Simulation summary

According to HSE06@PBE, reidite (ZrSiO4) ((001) in-plane biaxial strain of +1%) has a computed energy gap of 6.2 eV. Experimentally, unstrained ZrSiO4 (body-centred tetragonal, I41/amd) has a band gap of 6.5 eV (approximate). At the MACE-MPA-0 (machine-learned potential) level, rhombohedral TiBiRu2O6 (R3) shows a ΔHf of -1.5 eV/atom. According to DFT (r2SCAN), cubic TiS2 (Fm-3m) (same cell size and shape as ZrS2) (remark: doubtful) has a DOS within ~0.2 eV of EF of 0.763 states/eV per atom. At the DFT (LDA) level, orthorhombic LiLaCdP2 (Pmmm) (remark: doubtful) shows a DOS within ~0.2 eV of EF of 0.223 states/eV per atom. According to DFT-PBE, anti-CdI2-type Ti2O (P-3m1) ((0001) in-plane biaxial strain of -4.5%) has a volume of 12 Å3/atom. At the SCAN level, rhombohedral Pd3AgSn (R3m) shows a computed energy gap of 0.0 eV. At the rSCAN level, rhombohedral SiGe (R3m) shows a me* of 0.26 m0. At the revTPSS level, TiNbCN (R3m) (remark: doubtful: it includes the strain energy of another functional's geometry) shows a ΔHf of -1.2 eV/atom. According to DFT-PBEsol, trigonal Ga2AlAsSb2 (P3m1) has a lowest optical-branch frequency at the BZ center (negative for an imaginary mode) of 40.42 cm-1. According to DFT-PBE, orthorhombic TaRhIrCo (Pmmm) has a volume of 14 Å3/atom. According to revPBE, BaSrHf2O6 (Cmmm) (remark: doubtful: it includes the strain energy of another functional's geometry) has a ΔHf of -3.1 eV/atom. At the DFT (LDA) level, TaWS3Te (P3m1) shows a DOS within ~0.2 eV of EF of 0.418 states/eV per atom. At the DFT (LDA) level, cubic Mg2SSe (F-43m) shows a ΔHf of -1.4 eV/atom. At the AM05 level, L10 MnGa (P4/mmm) (at 6 GPa) shows a DOS within ~0.2 eV of EF of 0.482 states/eV per atom, an average Fermi velocity of 5.068 10⁵ m/s, a spin polarisation near the Fermi level of -28.08 % and a maximum local spin moment of 2.444 μB. According to DFT-PBEsol, hexagonal MoPtS4 (P-6m2) has a DOS within ~0.2 eV of EF of 0.513 states/eV per atom. At the DFT-PBE level, monoclinic Y2GeSiO7 (Cm) shows a me* of 0.49 m0.